PET-OMAD, harmonic, on a structure that the potential relaxed and DFT didn't gives Al2CuIr3Zn2 in P4/mmm (element: Cu) a root-mean-square displacement of Cu along one axis at 298 K by a learned potential of 0.090 Å.